Simulation summary

r2SCAN predicts that the (112) surface of Zr3Ir (I-42m) has a surface energy per unit area of 1.8 J/m2. r2SCAN predicts that Ti5Pd4P4 (I4/m) has a shear modulus of elasticity of 76 GPa and a modulus of elasticity in tension of 199 GPa. revTPSS gives FeCo3 (P-6m2) a formation enthalpy of 0.1 eV per atom. DD-RSH-CAM with spin-orbit coupling gives ordered InAs0.25P0.75 (Amm2) a calculated smallest vertical gap relative to the band gap Eg, both from DD-RSH-CAM of 0.00 eV. r2SCAN gives Ti6Ga2N (P-3m1) a shear modulus of elasticity of 72 GPa and a modulus of elasticity in tension of 184 GPa. r2SCAN gives AgMg2AlSe4(101) surface (I-42m) a surface energy per unit area of 0.5 J/m2. r²SCAN+rVV10 gives CsNa2Sb (Pmmn) a magnetization M of 0.0 μ_B/atom. optB86b-vdW predicts that In2GeSe4 (C2/m) has a volumetric mass density of 5.79 g/cm³ and an energy relative to competing phases of 30 meV atom⁻¹. r2SCAN gives the (110) surface of Y5Al3C4 (P4/mbm) a surface energy per unit area of 1.4 J/m2. r²SCAN+rVV10 predicts that GeP2S6 (R3) has a shear modulus of elasticity of 19 GPa and a modulus of elasticity in tension of 47 GPa. HSE06 gives MnRh2O4 (Fd-3m) a cell volume per atom of 11 Å3/atom. OFR2 predicts that alpha-Co2Si has a site magnetic moment (max.) of 0.69 Bohr magnetons, a magnetisation μ0M of 0.36 T, an abs((N_↑ − N_↓)/(N_↑ + N_↓)) at EF of 9 % and an energy by which FM order is favored over the best competing order of 5 meV per magnetic atom. r2SCAN predicts that TaRe (Pm-3m) has a magnetization M of 0.0 μ_B/atom. r²SCAN+rVV10 gives KTm2Ag3Se5 (Cmcm) (remark: 4f levels left out) a calculated minimum direct energy gap of 1.39 eV. r2SCAN predicts that ScMnGe2 (Pbam) has a formation enthalpy of -0.6 eV per atom. r2SCAN predicts that Ti2Co3Sn2(0001) surface (R3m) has a surface energy per unit area of 1.7 J/m2.